First-principles data

According to r²SCAN+SOC, a neutral Cu vacancy in Ir₂CuAl₄ (R-3m) (periodic cell with 49 atoms) has a density of states within about 0.4 eV of the Fermi level of 0.269 states/eV per atom.
According to HSE06, a (010) slab of BiAs₃Se₆ (P2₁/m) (7.7 Å slab) (remark: doubtful: it includes the strain energy of another functional's geometry) has a surface energy of 0.1 J/m².
According to HSE06, a (100) slab of Fe₃Co (P4/nmm) (7.0 Å slab) (remark: doubtful: it includes the strain energy of another functional's geometry) has a surface energy of 2.3 J/m².
At the PBEsol level, V₅W₂Cr (I4/mmm) shows a volume of 13 Å³ per atom.